Calculated properties

PET-OMat-S (machine-learned potential) gives GeScSbSe2Te2 in F222 a ΔH_mix relative to GeSc2Se2Te2 (I-4m2) and GeSb2Se2Te2 (I-4m2) of -1.105 meV atom⁻¹. DFT-PBE gives Ge2Sc3SbSe4Te4 in C222 (remark: doubtful: the cell and its end members may not have kept one structure) a ΔH_mix relative to GeSc2Se2Te2 (I-4m2) and GeSb2Se2Te2 (I-4m2) of 11.19 meV atom⁻¹.